compound & symmetry & method & unit-cell parameter a [angstrom] & unit-cell parameter b [angstrom] & unit-cell parameter c [angstrom] & crystallographic density Dx [g cm⁻³] & mean distance to the closest neighbouring atom [angstrom] \\
\hline
barium scandium aluminum oxide BaScAlO₄ & Imma, no. 74 & HSE06 & 6.221 & 6.656 & 9.183 & 4.773 & 2.068 \\